Computed values

Task: estimate the DFT-HSE06 result for GaGe6As (space group I-42m).
Answer: magnetic moment 0.00 μB/atom